Calculated properties

* LaYV2O6 [P21/m], (12-1) surface, slab: large: the study of adsorption in HSE06+D4 (starting from r2SCAN's structures) hydrogen adsorption energy E_ads at the HSE06-D4 level -0.19 eV
* TaW2Al [P4/nmm], (001) surface: the study of adsorption in HSE06+D4 (starting from r2SCAN's structures) hydrogen adsorption energy E_ads at the HSE06-D4 level -0.33 eV